Task: estimate the DFT (r2SCAN) result for YGe(210) surface (space group Pnma, orthorhombic) (Ge-terminated, with Y beneath).
Answer: work function φ 3.76 eV

Task: estimate the DFT (r2SCAN) result for ordered In0.7Ga0.3(01-1) surface (space group P-1, triclinic) (In-terminated, with Ga beneath).
Answer: work function φ 4.14 eV

Q: What does DFT (r2SCAN) give for Hf3NbC2N2(10-11) surface (space group R-3m, rhombohedral) (Nb-terminated, with N beneath)?
A: The work function φ is 4.27 eV.

Q: What does DFT (r2SCAN) give for Ca2MnPt3Ge4(100) surface (space group P-4m2, tetragonal) (CaMnPtGe2-terminated, with CaPt2Ge2 beneath)?
A: The work function φ is 3.99 eV.

Q: What does DFT (r2SCAN) give for Sr2GaSi3(001) surface (space group Pmm2, orthorhombic) (terminated by half a plane of Sr, with Ga beneath)?
A: The work function φ is 2.53 eV.

Task: estimate the DFT (r2SCAN) result for BaZnSi(10-11) surface (space group P6_3/mmc, hexagonal) (Ba-terminated, with Zn beneath).
Answer: work function φ 2.03 eV

Q: What does DFT (r2SCAN) give for Ba4Ag3Ga(010) surface (space group Pmm2, orthorhombic) (Ba2Ag2-terminated, with Ba2AgGa beneath)?
A: The work function φ is 2.37 eV.

Q: What does DFT (r2SCAN) give for CdPd3O4(100) surface (space group Pm-3n, cubic) (terminated by half a plane of CdPd2, with PdO4 beneath)?
A: The work function φ is 4.30 eV.

Q: What does DFT (r2SCAN) give for Na4AuTl(010) surface (space group Fmmm, orthorhombic) (terminated by half a plane of Na, with 2 Au beneath)?
A: The work function φ is 2.62 eV.

Q: What does DFT (r2SCAN) give for the (110) surface of FeIr7 (space group Fm-3m) (ending in half a plane of Ir over FeIr3)?
A: The work function φ is 4.96 eV.

Task: estimate the DFT (r2SCAN) result for PuTcB4(010) surface (space group Pbam, orthorhombic) (terminated by 2 B, with Pu beneath).
Answer: work function φ 3.85 eV

Q: What does DFT (r2SCAN) give for Ta3Zn2N(100) surface (space group P4_132, cubic) (TaN-terminated, with Zn beneath)?
A: The work function φ is 3.99 eV.